Calculated properties

At the DFT (PBEsol) level, Al2Te2S in P1, no. 1 shows a ΔH_f of -0.6 eV per atom.
At the DFT (r2SCAN) level, LuO3 in Cmcm (+2% biaxial strain in the (001) plane, other dimensions held) (remark: without LO-TO splitting) shows a highest optical phonon frequency at Γ of 1179 cm⁻¹.
According to hybrid DFT (HSE06), LaInTe in P4/nmm, no. 129 (remark: without LO-TO splitting) has a highest optical phonon frequency at Γ of 154 cm⁻¹.
According to SevenNet-l3i5 (machine-learned potential), YAu2In in Fm-3m, no. 225 (fixed ZrAu2In cell) (remark: without LO-TO splitting) has a highest optical phonon frequency at Γ of 154 cm⁻¹.
According to DFT (r2SCAN), KBeP in P-6m2, no. 187 has a crystal density of 2.106 g cm⁻³, an avg. NN distance r_NN of 2.559 Å, a unit-cell edge length a of 3.735 Å, a unit cell dimension c of 5.161 Å and an average nearest-neighbor distance at the 12-coordinate K site of 3.363 Å.
According to DFT (PBEsol), Zr5Ga in Cmmm, no. 65 has a polycrystalline shear modulus in the Voigt-Reuss-Hill approximation of 31.73 GPa, an E_VRH of 86.40 GPa, a ν (Hill average) of 0.361, a speed of sound (longitudinal, polycrystalline) of 4.562 km s⁻¹, a v_t (polycrystal) of 2.125 km s⁻¹ and a Debye temperature from elastic constants of 259.4 K.
At the r²SCAN+D3(BJ)-ATM level, Ba3Br5Cl in Amm2, no. 38 (remark: doubtful) shows a m_h* (harmonic average over directions) of 1.318 mₑ.
At the LDA+SOC level, MoNi3 in R-3m, no. 166 shows a calculated band-gap energy of 0.0 eV.
At the DFT (r2SCAN) level, LaLu3Se4F4 in Imm2, no. 44 shows a ΔH_f of -3.1 eV per atom.
At the DFT (PBEsol) level, Al2Sn2Se3S in Fmm2 (-4.5% uniaxial strain along [010]) (remark: without LO-TO splitting) shows a highest optical phonon frequency at Γ of 440 cm⁻¹.
According to DFT (r2SCAN), GaAl2P3 in I-4m2, no. 119 (+1% isotropic strain within the (001) plane) has an energy difference ΔE with respect to the unstrained lattice of 1.703 meV per atom and a half-trace of the in-plane stress tensor (compression negative) of 1.394 GPa.
According to r²SCAN+rVV10, TiVC2 in R3m, no. 160 has a density of states within about 0.2 eV of the Fermi energy of 0.580 states/eV per atom and a Fermi-surface average of v_F of 2.457 10⁵ m/s.
At the DFT (PBEsol) level, MgAgCl3 in P-31m, no. 162 (+2.4% biaxial (11-20) strain at constant perpendicular cell length) shows a lowest zone-center optical phonon frequency (negative if imaginary) of 38.63 cm⁻¹, a relative permittivity ε_r (electronic contribution, averaged over directions) of 3.419 and a static refractive index n(0) averaged over directions of 1.849.
According to HSE06+D3(BJ), AlSe in R3m has a calculated band-gap energy of 1.9 eV.
At the MACE-MPA-0 (machine-learned potential) level, ordered Sc0.25Ga0.25Al0.5N in P-42m, no. 111 (-1.5% [001] uniaxial strain) shows a mean atomic volume of 12 Å³ per atom.
At the MACE-MPA-0+D3(BJ) (machine-learned potential) level, Sn3ZnO4 in Amm2, no. 38 (-2% isotropic strain within the (001) plane) shows a lowest zone-center optical phonon frequency (negative if imaginary) of 50.13 cm⁻¹.